Computed values

H-terminated Si(111) (one H per top Si atom) with 3.5 HCl per nm² adsorbed, 1.15 nm² cell
functional: r²SCAN+rVV10
remark: a rebuilt layer, which a real surface needn't reach; this method missed its lab check on level shifts
valence band edge of the slab, referenced to the vacuum level: -5.42 eV
slab E$_C$ relative to the vacuum level: -4.01 eV

α-cristobalite SiO2(101) with 4.9 single silanols per nm², reaction O-SiH(NMe2)2* + NH2 → O-SiH(NMe2)(NMeCH2)* + NH3 (hydrogen abstraction by a radical; following O-H* + SiH(NMe2)3 → O-SiH(NMe2)2* + HNMe2; the grafted Si is bonded to one O of the surface), 1.63 nm² cell
functional: r²SCAN+rVV10
vacuum-referenced highest occupied level of the unreacted slab: -5.45 eV
pre-reaction slab LUMO (vs. vacuum): -1.02 eV
change in outward dipole moment per cell from the initial surface to the transition state: -0.07 e Å

non-crystalline Si$_3$N$_4$ with surface concentrations [NH$_2$] = 4.3 nm⁻² and [NH] = 4.3 nm⁻², etch step (*N)3Si(OH) + H2O(g) → (*N)2Si(OH)2 + *NH (H2O breaking the Si-N back bond, with a neighbouring group of the surface as the proton's relay), at the Si that starts bonded to O at 1.65, N at 1.74, N at 1.75 and N at 1.77 Å, whose 1.75 Å bond breaks, 1.16 nm² cell
functional: r²SCAN+rVV10
remark: one patch of a glass that a learned potential made; one site of one small amorphous model; the surface is metastable, as it has a lower form
vacuum-aligned HOMO level of the starting slab: -4.68 eV
E$_{LUMO}$ (slab, before reaction, vs. vacuum): -0.86 eV